r2SCAN meta-GGA run on orthorhombic Mn2FePdNi8 (Amm2, orthorhombic) finished: length of lattice vector a = 3.553 Å, lattice parameter b = 5.084 Å, lattice constant c = 15.28 Å
r2SCAN meta-GGA run on trigonal SrRhO6At (P312, trigonal) finished: length of lattice vector a = 5.354 Å, lattice constant c = 5.380 Å
GGA-PBEsol run on monoclinic LiInSi2O6 (C2/c, monoclinic), Al_Si, 1 in 8 finished: length of lattice vector a = 9.873 Å, lattice parameter b = 9.118 Å, lattice constant c = 5.455 Å, average distance from the dopant site to its 4 nearest neighbors = 1.750 Å, atomic volume change ΔΩ/Ω_0 = 1.380 %
GGA-PBEsol run on trigonal InAl5N3P3 (P3m1, trigonal) finished: length of lattice vector a = 3.537 Å, lattice constant c = 17.20 Å